When PtTa2Te6 [C2/m] is calculated with HSE06, the average DOS within approximately ±0.4 eV of the Fermi level is 0.191 states/eV per atom.

In the lab, MnAl (τ, P4/mmm) shows an ordered moment of 1.94 μB (for Mn). We ran r2SCAN on MnAl [Pm-3m] and found that its average DOS within approximately ±0.4 eV of the Fermi level is 0.511 states/eV per atom, its spin polarisation near the Fermi level is -38.34 % and its maximum local spin moment is 3.374 μ_B.

We ran N12 on v_{Ge} (q = 0) (4-fold site) in Ba2Pd4AuGe3 [P-4m2] (supercell of 30 atoms) and found that its average DOS within approximately ±0.4 eV of the Fermi level is 0.483 states/eV per atom.

When SrRu2P2 [I4/mmm] is calculated with r2SCAN, the average DOS within approximately ±0.4 eV of the Fermi level is 0.323 states/eV per atom.

When Pd18Tl2In25 [R3m] (two solute atoms far from each other) is calculated with r2SCAN+SOC, the average DOS within approximately ±0.4 eV of the Fermi level is 0.260 states/eV per atom.

We ran rMS-RPBEl on Sc3Ni7B2 [C2/m] and found that its average DOS within approximately ±0.4 eV of the Fermi level is 0.544 states/eV per atom.

We ran HSE06 on Se_{I} in La5Sn3I [P63/mcm] (on 1 of 4 sublattice sites) and found that its average DOS within approximately ±0.4 eV of the Fermi level is 0.655 states/eV per atom.

When Au_{Pd} in PdCuIn4 [I422] (dopant: Au, 25%) is calculated with r2SCAN, the average DOS within approximately ±0.4 eV of the Fermi level is 0.368 states/eV per atom.

When Ta2WTe4S2 [Cm] is calculated with r2SCAN+D3(BJ), the average DOS within approximately ±0.4 eV of the Fermi level is 0.266 states/eV per atom.

We ran MS-PBEl on Cr8Rh [I4/mmm] and found that its average DOS within approximately ±0.4 eV of the Fermi level is 0.920 states/eV per atom.

When Zr4C2SbAs [P-6m2] is calculated with vdW-DF-cx, the average DOS within approximately ±0.4 eV of the Fermi level is 0.461 states/eV per atom.

When Al_{Sn} (site 1 of 2) in Ba2AuSn3 [Fmmm] (on 1 of 12 sublattice sites) is calculated with WC, the average DOS within approximately ±0.4 eV of the Fermi level is 0.406 states/eV per atom.

When Ag_{Au} in AuCu4Sn3 [Pmm2] (on 1 of 4 sublattice sites) is calculated with HSE06, the average DOS within approximately ±0.4 eV of the Fermi level is 0.315 states/eV per atom.

We ran HISS on In_{Ti} (q = 0) in Hf2Ti4In2C [I4/mmm] (supercell of 36 atoms) and found that its average DOS within approximately ±0.4 eV of the Fermi level is 0.554 states/eV per atom.

When Sb_{Al} in theta-Al2Cu [I4/mcm] (dopant: Sb, 25%) is calculated with r2SCAN+SOC, the average DOS within approximately ±0.4 eV of the Fermi level is 0.291 states/eV per atom.

We ran HSEsol on Cd_{Al} in Mo5RuAl2 [P-4m2] (on 1 of 8 sublattice sites) and found that its average DOS within approximately ±0.4 eV of the Fermi level is 0.421 states/eV per atom.

We ran r2SCAN+SOC on v_{Ga} (q = 0) (next to 8 Ga, 2 Hf and 2 Zr) in HfZrGa6 [P4/mmm] (supercell of 32 atoms) and found that its average DOS within approximately ±0.4 eV of the Fermi level is 0.346 states/eV per atom.

We ran optB86b-vdW on Ag4GeSb3Te8 [R-3m] and found that its average DOS within approximately ±0.4 eV of the Fermi level is 0.317 states/eV per atom.

We ran vdW-DF-cx on La2Sc2HfZrPt4 [C222] and found that its average DOS within approximately ±0.4 eV of the Fermi level is 0.831 states/eV per atom.

When ReTe2 [Pa-3] is calculated with vdW-DF2, the average DOS within approximately ±0.4 eV of the Fermi level is 1.100 states/eV per atom.

When Au_{Sn} in RuSn2 [I4/mcm] (on 1 of 16 sublattice sites) is calculated with r2SCAN, the average DOS within approximately ±0.4 eV of the Fermi level is 0.609 states/eV per atom.

When Sn_{Ga} (4-fold site) in La2Au4AgGa3 [C222] (on 1 of 9 sublattice sites) is calculated with r2SCAN, the average DOS within approximately ±0.4 eV of the Fermi level is 0.528 states/eV per atom.

When VW4Si10 [Fmmm] is calculated with r2SCAN+SOC, the average DOS within approximately ±0.4 eV of the Fermi level is 0.217 states/eV per atom.

We ran TM on Si_{Ga} in V4NiGaC2 [P-6m2] (on 1 of 4 sublattice sites) and found that its average DOS within approximately ±0.4 eV of the Fermi level is 0.619 states/eV per atom.

When Ag substituting for Au in Ni2AuSe3 [P-3m1] (1 in 6) is calculated with HSE06, the average DOS within approximately ±0.4 eV of the Fermi level is 0.160 states/eV per atom.

We ran PBEsol on Ge_{Si} in LuAuSi [P-6m2] (on 1 of 8 sublattice sites) and found that its average DOS within approximately ±0.4 eV of the Fermi level is 0.259 states/eV per atom.

When v_{Mg} (q = 0) in MgTiNi4 [F-43m] (supercell of 24 atoms) is calculated with TASK, the average DOS within approximately ±0.4 eV of the Fermi level is 0.781 states/eV per atom.

We ran PBEsol on Al substituting for Si in Hf3Si2 [P4/mbm] (1 in 12) and found that its average DOS within approximately ±0.4 eV of the Fermi level is 0.662 states/eV per atom.

When Cr_{Cu} in Cu2NiZnTe4 [I-42m] (on 1 of 8 sublattice sites) is calculated with PBEsol, the average DOS within approximately ±0.4 eV of the Fermi level is 0.704 states/eV per atom, the spin polarisation near the Fermi level is 4.69 % and the maximum local spin moment is 3.016 μ_B.

We ran PBEsol on Mg_{In} in Ca2Zn2In [P4/mbm] (on 1 of 6 sublattice sites) and found that its average DOS within approximately ±0.4 eV of the Fermi level is 0.604 states/eV per atom.

When a neutral F interstitial in Ti2CF2 [P-3m1] (35-atom cell) is calculated with LDA, the average DOS within approximately ±0.4 eV of the Fermi level is 0.320 states/eV per atom.

When Ga_{Si} (5-fold site) in La2TiRh4Si3 [C222] (on 1 of 9 sublattice sites) is calculated with r2SCAN, the average DOS within approximately ±0.4 eV of the Fermi level is 0.647 states/eV per atom.